Computed values

- rutile TiO2 supercell (8 formula units) containing 1 oxygen vacancy and 1 Mg substituting for Ti, lowest arrangement found, (110) film clamped to the lattice of SnO2, space group P1: LDA (remark: not checked against measurements; for one orientation of the dopants; the film keeps a shear from its dopants' order) film in-plane strain set through the basal cell parameter (positive in tension) 3.50 %, in-plane film strain due to the mismatch in c (positive if tensile) 8.13 %
- rutile TiO2 supercell (8 formula units) containing 1 oxygen vacancy and 2 Sc substituting for Ti, lowest arrangement found, (110) film clamped to the lattice of MoO2, space group Cm: LDA (remark: not checked against measurements; for one orientation of the dopants; the film keeps a shear from its dopants' order) film in-plane strain set through the basal cell parameter (positive in tension) 4.75 %, in-plane film strain due to the mismatch in c (positive if tensile) -8.77 %
- rutile TiO2 supercell (8 formula units) containing 1 oxygen vacancy and 2 Al substituting for Ti, lowest arrangement found, (110) film strained 50% of the way to the lattice of RuO2, space group Cm: GGA-PBEsol (remark: not checked against measurements; the film keeps a shear from its dopants' order) film in-plane strain set through the basal cell parameter (positive in tension) -0.90 %, in-plane film strain due to the mismatch in c (positive if tensile) 2.48 %